Simulation summary

Ba3Sr2Ca [Cmmm, orthorhombic], neutral interstitial oxygen, cell size N_atoms = 24 by r2SCAN -> maximum host-atom displacement Δr_max 0.375 Å
RuTlTeO6 [P312], neutral He interstitial, 27-atom cell by PBEsol -> maximum host-atom displacement Δr_max 0.074 Å
Pt5S5Se3Te2 [P3m1, trigonal], neutral interstitial hydrogen, cell size N_atoms = 45 by r2SCAN+D3(BJ) -> maximum host-atom displacement Δr_max 0.493 Å
CaAg2ZnF8 [C2/m, monoclinic], neutral interstitial copper, cell size N_atoms = 24 by r2SCAN -> maximum host-atom displacement Δr_max 0.741 Å
In8N5P3 [Pm], neutral H interstitial, 32-atom cell by r2SCAN -> maximum host-atom displacement Δr_max 0.593 Å
Mg3Zn8Ga [Cm, monoclinic], neutral zinc vacancy (site 2 of 4), cell size N_atoms = 36 by PBEsol -> maximum host-atom displacement Δr_max 0.167 Å
Rb2KRhCl6 [P-3m1], neutral H interstitial, 30-atom cell by r2SCAN -> maximum host-atom displacement Δr_max 1.016 Å
Zr4NbN4 [I4/m, tetragonal], neutral zirconium interstitial, cell size N_atoms = 36 by r2SCAN -> maximum host-atom displacement Δr_max 1.846 Å
Ga6NP5 [C222, orthorhombic], neutral gallium vacancy (next to 1 N), cell size N_atoms = 24 by r2SCAN -> maximum host-atom displacement Δr_max 0.381 Å
CaIrSn3 [I4mm, tetragonal], neutral tin interstitial, cell size N_atoms = 25 by r2SCAN -> maximum host-atom displacement Δr_max 0.707 Å
ordered InP0.5Sb0.5 [P3m1, trigonal], neutral antimony interstitial, cell size N_atoms = 36 by r2SCAN -> maximum host-atom displacement Δr_max 2.359 Å
LaCu7O12 [Im-3, cubic], neutral oxygen interstitial, cell size N_atoms = 40 by r2SCAN -> maximum host-atom displacement Δr_max 0.501 Å
ScNi6P4 [P-6m2, hexagonal], neutral interstitial carbon, cell size N_atoms = 33 by r2SCAN -> maximum host-atom displacement Δr_max 0.267 Å
Cd6SnO8 [Fm-3m, cubic], neutral interstitial hydrogen, cell size N_atoms = 30 by r2SCAN -> maximum host-atom displacement Δr_max 0.541 Å
Ba2Au3Sn4Bi [P-4m2], neutral Ba interstitial, 30-atom cell by r2SCAN (remark: doubtful: a reported test of magnetic order or of stability may not show what is said of it) -> maximum host-atom displacement Δr_max 3.213 Å
Sc8CS4 [R-3m, rhombohedral], neutral carbon interstitial, cell size N_atoms = 26 by r2SCAN -> maximum host-atom displacement Δr_max 0.186 Å